Formula; Method; Remark; Result
Sc2Pt contact on CdSe (0001); r²SCAN with HSE06 band edges; this method failed its lab check; "electron injection barrier -0.41 eV; hole injection barrier 1.82 eV"
Mo2N contact on CdSe (0001); r²SCAN with HSE06 band edges; this method failed its lab check; "electron injection barrier -0.46 eV; hole injection barrier 1.88 eV"
HfSi contact on Si (110), with Se segregation; r²SCAN with HSE06 band edges; this method failed its lab check; "electron injection barrier 0.35 eV; hole injection barrier 0.77 eV"
Tb contact on InGaP2 (001); r²SCAN with HSE06 band edges; "this method failed a lab check: a barrier's change between two contacts on one III–V crystal; this method failed a lab check: a barrier's change between two nitrides or other such compounds on Si or Ge; 4f levels left out"; "electron injection barrier 0.70 eV; hole injection barrier 1.04 eV"
MgPd on GaN(000-1); r²SCAN with HSE06 band edges; this method failed its lab check; "electron injection barrier 0.76 eV; hole injection barrier 2.39 eV"
B2 NdHg (110)/zircon-type HfSiO4 (101); r²SCAN+rVV10 with HSE06 band edges; "this method failed a lab check: a barrier's change between two metals on one substrate; 4f levels left out"; "electron injection barrier 2.30 eV; hole injection barrier 4.99 eV"
AlO1.29N0.14 on top of 3C-SiC; r²SCAN with hybrid band edges; "a learned potential made the glass; this method failed its lab check"; "conduction band discontinuity (AlO1.29N0.14 minus 3C-SiC) 2.34 eV; valence band discontinuity (barrier for holes from 3C-SiC into AlO1.29N0.14) 1.918 eV"
Na on Ga2AsSb(001); r²SCAN with HSE06 band edges; "this method failed a lab check: a barrier's change between two contacts on one III–V crystal; this method failed a lab check: a barrier's change between two nitrides or other such compounds on Si or Ge"; "electron injection barrier 0.01 eV; hole injection barrier 0.40 eV"
In2O3 (110) (bixbyite type)–Ni (111) interface; r²SCAN+rVV10 with HSE06 band edges; -; electron injection barrier -0.13 eV
Sr0.7Ga0.3O1.15 on top of GaN; r²SCAN with hybrid band edges; "a learned potential made the glass; this method failed a lab check: barrier for electrons"; conduction band discontinuity (Sr0.7Ga0.3O1.15 minus GaN) 1.548 eV
LaCu2 contact on AlGaN2 (000-1); r²SCAN with HSE06 band edges; this method failed its lab check; "electron injection barrier 2.27 eV; hole injection barrier 1.91 eV"
wolframite-structured MgWO4 (010)–Bi (0001) interface; r²SCAN+rVV10 with HSE06 band edges; -; electron injection barrier 1.25 eV
P6/mmm TaB2(10-11) on Fm-3m GeTe(100); r²SCAN+rVV10 with HSE06 band edges; this method failed a lab check: a barrier's change between two metals on one substrate; "electron injection barrier 0.37 eV; hole injection barrier -0.09 eV"
cubic NdB6 (111)/trigonal CaSb2O6 (11-20); r²SCAN+rVV10 with HSE06 band edges; "this method failed a lab check: a barrier's change between two metals on one substrate; 4f levels left out"; "electron injection barrier 0.78 eV; hole injection barrier 4.02 eV"
MoNi3 contact on O-terminated diamond (111); r²SCAN with HSE06 band edges; this method failed its lab check; "electron injection barrier 3.52 eV; hole injection barrier 1.77 eV"
orthorhombic Ni2Si (100)/orthorhombic Ta3I7 (001); r²SCAN+rVV10 with HSE06 band edges; this method failed a lab check: a barrier's change between two metals on one substrate; "electron injection barrier 0.44 eV; hole injection barrier 0.81 eV"
NbB2 contact on ZnSe (001); r²SCAN with HSE06 band edges; "this method failed a lab check: a barrier's change between two contacts on one III–V crystal; this method failed a lab check: a barrier's change between two nitrides or other such compounds on Si or Ge"; "electron injection barrier 1.16 eV; hole injection barrier 1.13 eV"
PdGe contact on InP (110); r²SCAN with HSE06 band edges; "this method failed a lab check: a barrier's change between two contacts on one III–V crystal; this method failed a lab check: a barrier's change between two nitrides or other such compounds on Si or Ge"; "electron injection barrier 0.33 eV; hole injection barrier 1.01 eV"
Mg2Er contact on AlGaN2 (0001); r²SCAN with HSE06 band edges; "this method failed its lab check; 4f levels left out"; "electron injection barrier 1.91 eV; hole injection barrier 2.27 eV"
P63/mmc Ta2AlC(0001) on R-3c Ga2O3(01-12); r²SCAN+rVV10 with HSE06 band edges; this method failed a lab check: a barrier's change between two metals on one substrate; "electron injection barrier 0.83 eV; hole injection barrier 3.80 eV"
wurtzite-structured AlN (10−10)–Pd (001) interface; r²SCAN+rVV10 with HSE06 band edges; -; electron injection barrier 3.58 eV
Nd2O3 on top of ML MoTe2; r²SCAN with hybrid band edges; "a learned potential made the glass; this method failed its lab check; 4f levels left out"; "conduction band discontinuity (Nd2O3 minus MoTe2) 2.948 eV; valence band discontinuity (barrier for holes from MoTe2 into Nd2O3) 0.632 eV"
Pd2Ga on AlGaN2(000-1); r²SCAN with HSE06 band edges; this method failed its lab check; "electron injection barrier 3.01 eV; hole injection barrier 1.18 eV"
Ru2B3 contact on SiGe (110); r²SCAN with HSE06 band edges; this method failed its lab check; "electron injection barrier 0.54 eV; hole injection barrier 0.50 eV"